We ran r2SCAN+rVV10 on In2Te [P4/nmm] and found that its magnetic moment per atom is 0.00 μ_B/atom.
When GaGeAs [Imm2] is calculated with r2SCAN+rVV10, the magnetic moment per atom is 0.00 μ_B/atom.